DFT results

Formula, Symmetry, System, Functional, Remark, Result
GaZn2Zr, P4/mmm, -, DFT (PBEsol), -, V/N 16.0 Å³ per atom
AlBAs2, P-4m2, under biaxial strain of -1.5% in the (001) plane, DFT (LDA), -, calculated minimum direct energy gap 0.472 eV
WGeSi, Fdd2, -, DFT (r2SCAN), -, V/N 14.2 Å³ per atom
MnPbF6, R-3m, -, GW (G0W0 from HSE06), -, calculated VBM–CBM gap 6.41 eV
SrN6, Fddd, -, DFT (LDA), -, V/N 13.9 Å³ per atom
KGaAsH, P3m1, -, PET-OMAD-S (machine-learned potential), without LO-TO splitting, top zone-centre optical mode 1542 1/cm
Co2Rh3Ca2B4, Fmmm, -, DFT (r2SCAN), -, DOS within ~0.4 eV of EF 0.329 states/eV per atom
AlScN2, C2/m, -, DFT (r2SCAN), -, frequency of the lowest Γ-point optical mode (negative values denote imaginary frequencies) 179.9 1/cm